Formula; Case; Functional; Remark; Result
gaseous ClO3; name: chlorine trioxide; binary-encounter-Bethe (BEB) theory on G0W0 levels//ωB97X-D3(BJ); not checked against measurements; "electron-impact ionization rate coefficient (Maxwellian electrons, kT = 2 eV) 3.9e-17 m³/s; electron-impact ionization rate coefficient (Maxwellian electrons, kT = 3 eV) 5e-16 m³/s; electron-impact ionization rate coefficient (Maxwellian electrons, kT = 5 eV) 4.7e-15 m³/s; electron-impact ionization rate coefficient (Maxwellian electrons, kT = 10 eV) 3.3e-14 m³/s"
gaseous InBr3(CO); name: tribromo(carbonyl)indium; binary-encounter-Bethe (BEB) theory on G0W0 levels//ωB97X-D3(BJ); not checked against measurements; "electron-impact ionization rate coefficient (Maxwellian electrons, kT = 2 eV) 5.7e-16 m³/s; electron-impact ionization rate coefficient (Maxwellian electrons, kT = 3 eV) 4.8e-15 m³/s; electron-impact ionization rate coefficient (Maxwellian electrons, kT = 5 eV) 3e-14 m³/s; electron-impact ionization rate coefficient (Maxwellian electrons, kT = 10 eV) 1.5e-13 m³/s"
gaseous SO3; name: sulfur trioxide; binary-encounter-Bethe (BEB) theory on G0W0 levels//ωB97X-D3(BJ); not checked against measurements; "electron-impact ionization rate coefficient (Maxwellian electrons, kT = 2 eV) 2.7e-17 m³/s; electron-impact ionization rate coefficient (Maxwellian electrons, kT = 3 eV) 3.9e-16 m³/s; electron-impact ionization rate coefficient (Maxwellian electrons, kT = 5 eV) 4.1e-15 m³/s; electron-impact ionization rate coefficient (Maxwellian electrons, kT = 10 eV) 3e-14 m³/s"
gaseous Mo(CO)5(py); name: pentacarbonyl(pyridine)molybdenum; binary-encounter-Bethe (BEB) theory on G0W0 levels//ωB97X-D3(BJ); not checked against measurements; "electron-impact ionization rate coefficient (Maxwellian electrons, kT = 2 eV) 1.8e-15 m³/s; electron-impact ionization rate coefficient (Maxwellian electrons, kT = 3 eV) 1e-14 m³/s; electron-impact ionization rate coefficient (Maxwellian electrons, kT = 5 eV) 5.1e-14 m³/s; electron-impact ionization rate coefficient (Maxwellian electrons, kT = 10 eV) 2.4e-13 m³/s"
gaseous CoCl2(NHMe2); name: dichloro(dimethylamine)cobalt; binary-encounter-Bethe (BEB) theory on Hartree-Fock orbitals with an ωB97M-V threshold; not checked against measurements; "electron-impact ionization rate coefficient (Maxwellian electrons, kT = 2 eV) 2.8e-16 m³/s; electron-impact ionization rate coefficient (Maxwellian electrons, kT = 3 eV) 2.7e-15 m³/s; electron-impact ionization rate coefficient (Maxwellian electrons, kT = 5 eV) 1.9e-14 m³/s"
gaseous HfI(NMe2)2; name: bis(dimethylamido)iodohafnium; binary-encounter-Bethe (BEB) theory on G0W0 levels//ωB97X-D3(BJ); not checked against measurements; "electron-impact ionization rate coefficient (Maxwellian electrons, kT = 2 eV) 2.2e-15 m³/s; electron-impact ionization rate coefficient (Maxwellian electrons, kT = 3 eV) 1.2e-14 m³/s; electron-impact ionization rate coefficient (Maxwellian electrons, kT = 5 eV) 5.6e-14 m³/s; electron-impact ionization rate coefficient (Maxwellian electrons, kT = 10 eV) 2.4e-13 m³/s"
gaseous SnMe2(vinyl); name: dimethyl(vinyl)tin; binary-encounter-Bethe (BEB) theory on G0W0 levels//ωB97X-D3(BJ); not checked against measurements; "electron-impact ionization rate coefficient (Maxwellian electrons, kT = 2 eV) 8.6e-16 m³/s; electron-impact ionization rate coefficient (Maxwellian electrons, kT = 3 eV) 5.4e-15 m³/s; electron-impact ionization rate coefficient (Maxwellian electrons, kT = 5 eV) 2.9e-14 m³/s; electron-impact ionization rate coefficient (Maxwellian electrons, kT = 10 eV) 1.3e-13 m³/s"
gaseous CuCp(CNMe); name: (cyclopentadienyl)(methyl isocyanide)copper; binary-encounter-Bethe (BEB) theory on G0W0 levels//ωB97X-D3(BJ); not checked against measurements; "electron-impact ionization rate coefficient (Maxwellian electrons, kT = 2 eV) 1.3e-15 m³/s; electron-impact ionization rate coefficient (Maxwellian electrons, kT = 3 eV) 7.2e-15 m³/s; electron-impact ionization rate coefficient (Maxwellian electrons, kT = 5 eV) 3.6e-14 m³/s; electron-impact ionization rate coefficient (Maxwellian electrons, kT = 10 eV) 1.7e-13 m³/s"